First-principles data

We ran LDA + Kubo-Greenwood on PBEsol geometries on amorphous-phase Ru$_{60}$Al$_{15}$N$_{25}$ (melt-quench model, fixed atomic positions) (remark: the same calculation in r2SCAN missed its lab check on glasses; its elements have begun to separate, so it may depend on the cell's size; a learned potential made the glass) and found that its residual resistivity is 162 μΩ cm.
We ran PBEsol ΔSCF on HSE06 geometries on a Si atom (bonded to 3 Si at 2.35 to 2.40 Å; 2.1 Å from the defect's centre; 7.6 Å into the Si from the other interface) at a Si vacancy (charge -1; spin moment 1 μB; 7.5 Å into the Si from the interface) in a stack of coherent epitaxial Si$_{0.75}$Ge$_{0.25}$ film on Si(001) (remark: atoms' shifts narrowly missed their lab check; one small model of the interface; the frozen core made Si's shifts 12% too large in test molecules; includes this model's interface dipole) and found that its initial-state part of the Si 2p shift (relative to the mean line inside the Si0.75Ge0.25 without the defect) is -0.43 eV.